First-principles data

Crystal & Space group & Method & Result \\
\hline
ilmenite-type VCuO₃ & R3̄ & r²SCAN & E_f -1.92 eV atom⁻¹ \\
Ni₅O₆ & C2/m & r²SCAN & crystal elongation from the Wulff construction 1.01; Wulff shape flatness 1.13; area fraction of the dominant facet family in the Wulff shape 52 %; ⟨γ⟩_Wulff 1.05 J/m²; E_f of a 5 nm nanoparticle -1.015 eV atom⁻¹ \\